At the DFT-PBEsol level, Li2CdSiSe4 in Pmn21, orthorhombic shows a median optical transition energy of 5.500 eV.
According to HSE06+BSE, orthorhombic SnSe in Pnma, orthorhombic ([100], [010] shear strain component = +3.6%) has a median optical transition energy of 2.877 eV.
At the EV93 level, YbI2 in Pnnm, orthorhombic ([001], [100] shear strain component = +1.8%) (remark: 4f levels left out) shows a median optical transition energy of 7.281 eV.
At the HLE17 level, cubic perovskite KYbF3 (remark: 4f levels left out) shows a median optical transition energy of 18.95 eV.
According to DFT-r2SCAN, Li6PO5F in F-43m, cubic has a median optical transition energy of 12.59 eV.
According to DFT-PBEsol, Ag4InGaAl2S8 in Amm2 has a median optical transition energy of 5.487 eV.
At the DFT (LDA) level, CaZrN2 in P4/nmm, tetragonal shows a median optical transition energy of 5.129 eV.
At the DFT-r2SCAN level, SbSeBr in P3m1, trigonal shows a median optical transition energy of 3.917 eV.
According to DFT-r2SCAN, CaLa2TiO6 in R-3, rhombohedral has a median optical transition energy of 8.051 eV.
At the rev-vdW-DF2 level, LiAsO2 in P4/nmm, tetragonal shows a median optical transition energy of 3.255 eV.
At the DFT-r2SCAN level, BaCaGeS4 in P21/m shows a median optical transition energy of 6.751 eV.
At the MS-PBEl level, Pb2Cd3SnSe6 in P3m1, trigonal shows a median optical transition energy of 2.646 eV.